First-principles data

Task: estimate the r2SCAN+rVV10 result for the (0001) surface of WSeS (space group P-3m1) (ending in S over W).
Answer: outer atoms move out from slab middle (S) 0.00 Å

Q: What does r²SCAN give for the (0001) surface of hcp Y (space group P63/mmc) (ending in Y over Y)?
A: The outer atoms move out from slab middle (Y) is -0.06 Å.

Q: What does r²SCAN give for the (010) face of orthorhombic BCeS3 (space group Pna21, orthorhombic) (S-terminated, with S beneath)?
A: The outer atoms move out from slab middle (S) is 0.05 Å.

Q: What does r²SCAN give for the (001) face of orthorhombic Cu3O4Sr (space group Cmmm, orthorhombic) (terminated by a half-occupied layer of Sr, with Cu3O4 beneath)?
A: The outer atoms move out from slab middle (Sr) is -0.23 Å.

Q: What does r²SCAN give for the (0001) face of rhombohedral Al10Ba7 (space group R-3m, rhombohedral) (Ba-terminated, with Al beneath)?
A: The outer atoms move out from slab middle (Ba) is -0.10 Å.

Q: What does r²SCAN give for the (310) surface of TaW (space group C2/m) (ending in TaW over TaW)?
A: The outer atoms move out from slab middle (Ta) is -0.01 Å and the outer atoms move out from slab middle (W) is -0.11 Å.

Task: estimate the r²SCAN result for the (10-11) face of alpha-Sc (Sc-terminated, with Sc beneath).
Answer: outer atoms move out from slab middle (Sc) -0.12 Å

Task: estimate the r²SCAN result for the (111) face of Heusler Co2MnSb (terminated by a half-occupied layer of Mn, with Co beneath).
Answer: outer atoms move out from slab middle (Mn) -0.18 Å

Task: estimate the r²SCAN result for the (21-30) face of 8H-SZn (terminated by SZn (out of Zn3S3), with Zn2S2 (out of Zn3S3) and Zn2S2 beneath).
Answer: outer atoms move out from slab middle (Zn) -0.52 Å and outer atoms move out from slab middle (S) 0.09 Å

Q: What does r²SCAN give for the (100) face of monoclinic B4Ba5F2O10 (space group C2/c, monoclinic) (terminated by a half-occupied layer of Ba, with O beneath)?
A: The outer atoms move out from slab middle (Ba) is -0.19 Å.

Q: What does r²SCAN give for the (100) face of orthorhombic Pd2Sc7Se2 (space group Imm2, orthorhombic) (Pd2Sc7Se2-terminated, with Pd2Sc7Se2 beneath)?
A: The outer atoms move out from slab middle (Pd) is -0.13 Å.

Task: estimate the r2SCAN+rVV10 result for the (101) face of tetragonal BaCdSb2 (space group I4/mmm, tetragonal) (terminated by a half-occupied layer of Sb, with Sb and Cd beneath).
Answer: outer atoms move out from slab middle (Sb) -0.17 Å

Q: What does r²SCAN give for the (10-10) face of Fe2P-type GePt2 (Pt-terminated, with Ge, Pt and GePt2 beneath)?
A: The outer atoms move out from slab middle (Pt) is -0.20 Å.

Q: What does r²SCAN give for the (001) face of triclinic O2Si (space group P-1, triclinic) (O-terminated, with Si beneath)?
A: The outer atoms move out from slab middle (O) is 0.08 Å.

Task: estimate the r2SCAN+U result for the (110) surface of CaFe5O7 (space group Cmcm) (ending in half a plane of O over half a plane of Fe, half a plane of O and 2 O).
Answer: outer atoms move out from slab middle (O) -0.47 Å

Q: What does r²SCAN give for the (11-1) face of monoclinic LiN3 (space group C2/m, monoclinic) (N-terminated, with LiN beneath)?
A: The outer atoms move out from slab middle (N) is -0.12 Å.

Task: estimate the r²SCAN result for the (310) face of beta-PtTi (PtTi-terminated, with PtTi beneath).
Answer: outer atoms move out from slab middle (Ti) -0.42 Å and outer atoms move out from slab middle (Pt) 0.04 Å

Task: estimate the r2SCAN+rVV10 result for the (100) face of monoclinic Pd2Sb4Sr3 (space group C2/m, monoclinic) (terminated by a half-occupied layer of Sr, with Sb beneath).
Answer: outer atoms move out from slab middle (Sr) -0.15 Å

Task: estimate the r²SCAN result for the (102) face of tetragonal Bi2ILaO4 (space group P4/mmm, tetragonal) (O-terminated, with O and LaBi2I beneath).
Answer: outer atoms move out from slab middle (O) -0.34 Å

Task: estimate the r²SCAN result for the (10-11) surface of Ta14AuS2 (space group R-3) (ending in half a plane of Au over Ta).
Answer: outer atoms move out from slab middle (Au) -0.19 Å

Task: estimate the r²SCAN result for the (100) surface of Zr2PdSb3 (space group P-4m2) (ending in half a plane of ZrSb2 over ZrPdSb).
Answer: outer atoms move out from slab middle (Zr) -0.29 Å

Task: estimate the r²SCAN result for the (010) face of orthorhombic Nb3Sc2Si4 (space group Pnma, orthorhombic) (Si-terminated, with Sc beneath).
Answer: outer atoms move out from slab middle (Si) -0.06 Å

Q: What does r²SCAN give for the (112) face of orthorhombic CDyRu2Si (space group Cmcm, orthorhombic) (Ru-terminated, with Si beneath)?
A: The outer atoms move out from slab middle (Ru) is -0.10 Å.

Q: What does r²SCAN give for the (211) face of A15 SnZr3 (Zr-terminated, with ZrSn beneath)?
A: The outer atoms move out from slab middle (Zr) is -0.24 Å.